Simulation summary

We ran DFT-r2SCAN on substitutional Sb on the Ge site at a perfect screw dislocation in germanium [Fd$\bar{3}$m] (Burgers vector 1/2⟨110⟩, line along ⟨110⟩, core structure: glide set, reconstructed with a double period, one defect per 16.1 Å of line) and found that its nearest-neighbour distance of Sb in the bulk, charge state +1 is 2.63 Å and its Löwdin charge of Sb in the bulk, charge state +1 is 0.37 e.

When Sb on Si's site at the perfect 60° dislocation in Si [Fd-3m] (Burgers vector 1/2⟨110⟩, line along ⟨110⟩, glide plane (111), core structure: glide set, with a 5/7 ring and its core atoms paired along the line, one defect per 15.4 Å of line) is calculated with DFT-r2SCAN, the nearest-neighbour distance of Sb in the bulk, charge state +1 is 2.56 Å and the Löwdin charge of Sb in the bulk, charge state +1 is 0.34 e.